DFT results

compound; symmetry; case; theory; remark; ballistic conductance per unit width for a Fermi level shift of -0.2 eV [G₀/nm]; ballistic conductance per unit width for a Fermi level shift of -0.1 eV [G₀/nm]; ballistic conductance per unit width for a Fermi level shift of +0.1 eV [G₀/nm]; ballistic conductance per unit width for a Fermi level shift of +0.2 eV [G₀/nm]
Cu; Fm-3m; free-standing 4.95 nm thick (111) film, 24 atomic layers, 300 K, current along [10-1]; RPBE on rescaled r2SCAN geometries; not checked against measurements; 71.1; 71.5; 72.7; 72.8
Ir; Fm3̄m; unsupported (110) film with a thickness of 3 nm, made, d = 22 ML, current parallel to [11̄0], T = 300 K; PBEsol + non-self-consistent spin-orbit coupling on rescaled r2SCAN geometries; not checked against measurements; 51.8; 53.0; 54.2; 54.9